Crystal, Symmetry, System, Theory, Result
Rb10Cd2O7, R-3, -, DFT (r2SCAN), energy of formation -1.1 eV per atom
Na1 S4 Ti2, R-3m, -, DFT (r2SCAN), net moment 0.1 μB per atom
GaAl2CrO6, R3, -, r²SCAN+U, density 4.96 g/cm³
As6 La7 Pt4, R-3m, -, "the learned potential PET-MAD, at its own relaxed structure and not DFT's", "volume, as a learned potential alone relaxes it 25.74 Å³ per atom; formation energy, as a learned potential alone relaxes it -1.551 eV per atom; energy above rivals, as a learned potential alone relaxes it 27 meV per atom"
MnV2O5, C2/c, -, PBE+U, volume 11 Å³ per atom
elpasolite Cs2NaBiF6, Fm-3m, -, DFT-PBE, bulk modulus 29 GPa
Li2S, Pnma, "ion: Li, by: vacancy, directions: 1", a learned potential (on structures that it relaxed and DFT didn't), "migration barrier for Li by vacancies along the easiest path, by a learned potential 0.18 eV"
Co1 F6 K2 Mg1, P4/mmm, -, "r²SCAN+U fit to orders, Monte Carlo", Néel temperature by the fit to orders 58 K
Co1 I1 O4 Re1, R3m, -, DFT (r2SCAN), volume 23 Å³ per atom
Al1 H1 O6 Si2, P-1, -, DFT (r2SCAN), electronic permittivity by r2SCAN 2.53
PtSnI6, R3, "gap: HSE06, wavelength: 589, thickness: 500", r²SCAN+rVV10, calculated Kane energy of the transition across the least direct gap 0.27 eV
ZrO(CN2), Imm2, -, rev-vdW-DF2, calculated excess of a free layer's least direct gap over its band gap 0.46 eV; depth of a free layer's highest filled level below the vacuum's 6.88 eV; step in the vacuum level across a free layer 1.02 eV; calculated excess of a free layer's band gap over the crystal's 0.08 eV; net moment of a free layer 0 μB per nm²
zinc germanium dinitride (ZnGeN2), P-4m2, -, DFT (r2SCAN), net moment 0.0 μB per atom
zircon-type lutetium(III) phosphate, -, -, r²SCAN+D3, net moment 0.0 μB per atom
Gd1 P1 W1, P-62m, -, DFT (r2SCAN), net moment 2.0 μB per atom
Cu2BeGeTe4, I-4, -, hybrid DFT (HSE06), calculated band gap 0.7 eV